MgMo2O2(PO4)2 (space group P1); r2SCAN+U shifted to the HSE06 gap; linear absorption coefficient (direct transitions, 589 nm) 14 per μm
Zn2MgLa2 (space group Cmmm, #65); DFT (r2SCAN); Curie temperature 91 K; magnetic ordering temperature in the mean-field approximation 146 K; Weiss temperature 146 K
AlRbCsF6 (space group P3m1, #156); hybrid DFT (HSE06); maximum absolute local magnetic moment on F (atomic-sphere integration) 0.19 Bohr magnetons
Li4MgPt2In (space group P-4m2); DFT (r2SCAN); electric field gradient Vzz at Pt 5.66 ×10²¹ V/m²; EFG asymmetry parameter η at the Pt site 0.88
PtRhNi (space group I4mm, #107); DFT (r2SCAN); electric field gradient Vzz at Ni -1.02 ×10²¹ V/m²; magnitude of the Ni quadrupole coupling constant 3.99 MHz; highest NQR transition frequency for Ni 1.99 MHz
BiIrCa4 (space group C2/c, #15); DFT (r2SCAN); electric field gradient Vzz at Ir -30.7 ×10²¹ V/m²; EFG asymmetry parameter η at the Ir site 0.32; magnitude of the Ir quadrupole coupling constant 606 MHz; highest NQR transition frequency for Ir 308 MHz; electric field gradient Vzz at Bi 24.2 ×10²¹ V/m²; EFG asymmetry parameter η at the Bi site 0.07
Sn2CdMgP4 (space group I-4, #82); r2SCAN+rVV10 and r2SCAN; polaron-renormalised hole mass 0.55 m_e
NiAu2Zn4 (space group I4/mmm); DFT (r2SCAN); electric field gradient Vzz at Au -5.65 ×10²¹ V/m²; EFG asymmetry parameter η at the Au site 0.00
Cu2YBaO5 (space group P4/mmm, #123); DFT (r2SCAN); antiferromagnetic-to-paramagnetic transition temperature 214 K; magnetic ordering temperature in the mean-field approximation 413 K; energy span of the magnon dispersion 381 meV; max. magnon speed 55 km s⁻¹; slowest magnon speed 37 km s⁻¹
Sn2Cu2Ce (space group P4/nmm, #129), Mössbauer hyperfine parameters of 119Sn; DFT (r2SCAN); site-averaged isomer shift δIS (CaSnO3 or SnO2 reference) 1.80 mm/s
IrAgLi2F8 (space group Cmmm, #65), Mössbauer hyperfine parameters of 193Ir; DFT (r2SCAN); Ir quadrupole splitting -6.12 mm/s; electric field gradient Vzz at Ir -36.1 ×10²¹ V/m²; EFG asymmetry parameter η at the Ir site 0.80
Sr5V3O12F (space group P63/m), Gd on Sr's site, site 6h at 0.01 0.25 0.25, in the growth that favours it most; r2SCAN with HSE06 band edges (remark: further charges may be stable); formation energy E_f of the defect with charge +1 for a Fermi level at the top of the valence band -3.57 eV; formation energy E_f of the defect with charge 0 for a Fermi level at the top of the valence band 1.11 eV
Bi4Se5S (space group C2/m, #12), hole transport; r2SCAN with spin–orbit coupling (remark: The undoped crystal's own electrons and holes change the coefficient by 10 μV/K or more up to 10²⁰ per cm³ at 300 K, up to 10²¹ at 600 K and up to 10²¹ at 900 K, and the second set's often at heavier doping and lower temperature too. Those values, of which some even have their sign reversed, hang on the overlap, and on giving electrons and holes the same relaxation time. r2SCAN can close a real gap. HSE06 gives these bands a gap of 0.07 eV); Seebeck coefficient α for a doping density of 1e+20/cm³ at 600 K 2 μV K⁻¹
MoFe2Si (space group P4/mmm, #123); r2SCAN with spin–orbit coupling; m_orb(Fe) for M ∥ a 0.050 Bohr magnetons
GeTa2O6 (space group Cc, #9), Cl-on-O substitution, 4a site at x = 0.42, y = 0.42, z = 0.08, growth conditions giving the lowest defect formation energy; r2SCAN with HSE06 band edges; formation energy E_f of the defect with charge +1 for a Fermi level at the top of the valence band -0.10 eV
Ag8Te3Se (space group P1); r2SCAN with spin–orbit coupling (remark: The undoped crystal's own electrons and holes change the coefficient by 10 μV/K or more up to 10¹⁹ per cm³ at 600 K and up to 10²⁰ at 900 K, and the second set's often at heavier doping and lower temperature too. Those values, of which some even have their sign reversed, hang on the gap, and on giving electrons and holes the same relaxation time. r2SCAN usually makes a gap too narrow. HSE06 gives these bands a gap of 0.56 eV); intrinsic thermopower along the third most conductive direction at 300 K -26 μV K⁻¹
AlAsO4 (space group I-4, #82), at T = 600 K; DFT (r2SCAN); four-phonon scattering as a percentage of all scattering of heat-carrying phonons 11; percent of lattice heat conduction due to interband phonon tunneling 5
LaNi2SnP (space group P4/nmm); DFT (r2SCAN); G-modulus 33.6 GPa; AU 0.53
Sr2AuZn (space group Amm2); DFT (r2SCAN); electric field gradient Vzz at Au 16.8 ×10²¹ V/m²; EFG asymmetry parameter η at the Au site 0.80; magnitude of the Au quadrupole coupling constant 222 MHz; highest NQR transition frequency for Au 122 MHz
SrIrPdGaSn (space group P4/nmm), 193Ir Mössbauer spectrum; DFT (r2SCAN); Ir quadrupole splitting -0.87 mm/s; electric field gradient Vzz at Ir -5.66 ×10²¹ V/m²; EFG asymmetry parameter η at the Ir site 0.00
Zn3Au2IrZr3 (space group P-62m, #189), Mössbauer hyperfine parameters of 193Ir; DFT (r2SCAN); Ir quadrupole splitting 5.67 mm/s; electric field gradient Vzz at Ir 36.8 ×10²¹ V/m²; EFG asymmetry parameter η at the Ir site 0.00
UTlCl4 (space group C2/c, #15); r2SCAN+U shifted to the HSE06 gap; linear absorption coefficient (direct transitions, 589 nm) 2.1 per μm
wolframite-type ScNbO4 (space group P2/c), Nb on Sc's site; r2SCAN with HSE06 band edges; E_ZPL (hole capture, initial charge +1) 3.96 eV; relaxation energy for hole capture in charge state +1 0.71 eV; average phonon energy for hole capture in charge state +1 87 meV; Huang–Rhys factor S (lower bound, hole capture, q = +1) 8.2; classical activation energy for non-radiative capture of a hole by the defect with charge +1 3.74 eV; photoluminescence peak energy for radiative recombination of a valence-band hole with the defect in charge state +1 3.26 eV
AgTmSe2 (space group P212121, #19); DFT (r2SCAN); RMS atomic displacement (Se, a axis, 298 K) 0.098 angstrom; RMS atomic displacement (Se, b axis, 298 K) 0.101 angstrom; u_rms,∥c(Se, 298 K) 0.099 angstrom
MnB4 (space group Pnnm, #58); r2SCAN with spin–orbit coupling; MAE density 0.020 MJ/m³; magnetic anisotropy ΔE 0.0045 meV per magnetic atom
PtBaH4 (space group Immm, #71), at T = 300 K; DFT (r2SCAN); four-phonon scattering as a percentage of all scattering of heat-carrying phonons 12; percent of lattice heat conduction due to interband phonon tunneling 2
Ca5Bi3F (space group I4/mcm), Bi vacancy, site 8h at 0.34 0.84 0; hybrid DFT (HSE06) (remark: further charges may be stable); charge-state transition level (2+/1+) referenced to the VBM 0.03 eV; charge-state transition level (2+/1+) under the CBM 0.40 eV; charge-state transition level (1+/0) referenced to the VBM 0.42 eV; charge-state transition level (1+/0) under the CBM 0.00 eV
CoMg2Y2 (space group C2/c, #15); r2SCAN with spin–orbit coupling; MAE density 0.030 MJ/m³; magnetic anisotropy ΔE 0.022 meV per magnetic atom
ScCm(BO3)2 (space group R-3, #148); r2SCAN with spin–orbit coupling; MAE density 0.30 MJ/m³; magnetic anisotropy ΔE 0.21 meV per magnetic atom
Al2PtCaSi (space group I4mm, #107); DFT (r2SCAN); electric field gradient Vzz at Pt -22.6 ×10²¹ V/m²; EFG asymmetry parameter η at the Pt site 0.00
HfO2 (space group Pca21, #29), interstitial Ru; r2SCAN with HSE06 band edges (remark: further charges may be stable); E_ZPL (hole capture, initial charge +1) 3.49 eV; relaxation energy for hole capture in charge state +1 1.80 eV; average phonon energy for hole capture in charge state +1 47 meV; Huang–Rhys factor S (lower bound, hole capture, q = +1) 38.7; classical activation energy for non-radiative capture of a hole by the defect with charge +1 0.40 eV; photoluminescence peak energy for radiative recombination of a valence-band hole with the defect in charge state +1 1.69 eV
TiPtIn2 (space group Cmcm); DFT (r2SCAN); electric field gradient Vzz at Pt 21.1 ×10²¹ V/m²; EFG asymmetry parameter η at the Pt site 0.46